First-principles data

Formula	Space group	System	Theory	Remark	¹⁷⁷Hf isotropic hyperfine parameter a_iso [MHz]	Axial part (A∥ − A_iso)/2 of the ¹⁷⁷Hf hyperfine tensor [MHz]
HfO2 (hafnia)	Pca2_1, #29	Sr–Ta complex (Sr_Hf–Ta_Hf), charge -2, spin 1/2, about C1 symmetry, nucleus: Hf with 7 O at 2.04 to 2.24 Å, 3.44 Å from the atom with the most spin	HSE	hardly checked against measurements for such a metal; the electron may be partly the host's own; the isotropic part lacks core polarization	15.4	-0.31